Calculated properties

With r2SCAN+rVV10, we obtain for an Al atom (in AlCl2; bonded to 2 Cl, and to 3 O of the surface) of the adsorbed product of the step O-H* + AlCl3 → O-AlCl2* + HCl on hydroxylated (010) surface of β-Ga2O3 with OH densities of 5.8 nm⁻² (terminal) and 5.8 nm⁻² (bridging) (at a coverage of 0.73/nm²) (remark: the product may have lower forms) a shortest Al-Cl bond distance of 2.20 Å, a largest bond length d(Al–Cl) of 2.30 Å, a d_min(Al_ads–O_surf) of 1.82 Å, a longest Al–O bond length to the surface of 1.86 Å and a height relative to the topmost heavy atom of the surface before adsorption of 0.0 Å.